crystal & system & functional & remark & Fermi contact coupling of 17O at the atom carrying the most spin, charge state -1 [MHz] \\
\hline
substitutional Zn on an Hf site near the amorphous HfO₂/amorphous In₃GaZn₂O₈ interface & at a depth of 1.7 Å in amorphous HfO₂ from interface 2, 6-fold coordinated by O & HSE06 hybrid DFT & one site in one model; this method missed its lab check & -55.2 \\